First-principles data

DFT-r2SCAN run on tetragonal AlInMnS4 in I-4 finished: bulk elastic modulus = 39 GPa
DFT-r2SCAN run on tetragonal Cu5YLa4 in P4/mmm finished: bulk elastic modulus = 60 GPa
r2SCAN+U run on tetragonal RuSnMnO6 in P42nm finished: bulk elastic modulus = 213 GPa
DFT-r2SCAN run on tetragonal ordered LaNi2As0.5P1.5 in P-4m2 finished: bulk elastic modulus = 136 GPa
DFT-r2SCAN run on WMoCo6 in P-6m2 finished: bulk elastic modulus = 243 GPa
DFT-r2SCAN run on orthorhombic Zn2IrMgLa in Imm2 finished: bulk elastic modulus = 75 GPa
DFT-r2SCAN run on orthorhombic InLaO3 in Pnma finished: bulk elastic modulus = 159 GPa
DFT-r2SCAN run on tetragonal GaPd2Sc3 in P4/mmm finished: bulk elastic modulus = 106 GPa
DFT-r2SCAN run on tetragonal ZnNi3Y2Ge4 in P-4m2 finished: bulk elastic modulus = 122 GPa
DFT-r2SCAN run on orthorhombic Co2TiScSb2 in Pmn21 finished: bulk elastic modulus = 129 GPa
DFT-r2SCAN run on trigonal Zn3HfSc2 in P-3m1 finished: bulk elastic modulus = 95 GPa
r2SCAN+rVV10 run on olivine-type ZnLi2I4 finished: bulk elastic modulus = 19 GPa
DFT-r2SCAN run on Fe3Ni2Pt2 in C2/m finished: bulk elastic modulus = 206 GPa
DFT-r2SCAN run on monoclinic In6La5Ba in P2/m finished: bulk elastic modulus = 40 GPa
DFT-r2SCAN run on rhombohedral GaNi2La in R-3m finished: bulk elastic modulus = 92 GPa
DFT-r2SCAN run on orthorhombic WTiP2 in Imm2 finished: bulk elastic modulus = 197 GPa
DFT-r2SCAN run on tetragonal Ga2PtPdCa in I-4m2 finished: bulk elastic modulus = 92 GPa
DFT-r2SCAN run on B2 AuY in Pm-3m finished: bulk elastic modulus = 95 GPa
DFT-r2SCAN run on trigonal Al2Au2AgSr in P-3m1 finished: bulk elastic modulus = 75 GPa
DFT-r2SCAN run on hexagonal AlHf4C2Se in P-6m2 finished: bulk elastic modulus = 154 GPa
DFT-r2SCAN run on orthorhombic AlLa in Cmcm finished: bulk elastic modulus = 55 GPa
DFT-r2SCAN run on hexagonal InPtPdLa in P63mc finished: bulk elastic modulus = 99 GPa
r2SCAN+rVV10 run on monoclinic LaCaBa2S4 in P2/m finished: bulk elastic modulus = 60 GPa
DFT-r2SCAN run on monoclinic Nb10Ta in C2/m finished: bulk elastic modulus = 177 GPa
r2SCAN+rVV10 run on tetragonal Sc2Ba3O5Br2 in I4/mmm finished: bulk elastic modulus = 67 GPa
DFT-r2SCAN run on triclinic Hf3Lu4O12 in P-1 finished: bulk elastic modulus = 185 GPa
DFT-r2SCAN run on tetragonal Mn2Ba2OSe2F2 in I4/mmm finished: bulk elastic modulus = 65 GPa
DFT-r2SCAN run on KLa2NbO6 in C2/m finished: bulk elastic modulus = 99 GPa
DFT-r2SCAN run on orthorhombic CuY3S2 in Immm finished: bulk elastic modulus = 83 GPa
DFT-r2SCAN run on rhombohedral ordered Sr2NBr0.2Cl0.8 in R-3m finished: bulk elastic modulus = 52 GPa
DFT-r2SCAN run on TiTa3N4 in Pm-3m finished: bulk elastic modulus = 342 GPa
r2SCAN+rVV10 run on Ba8Sb5S in I-4 finished: bulk elastic modulus = 30 GPa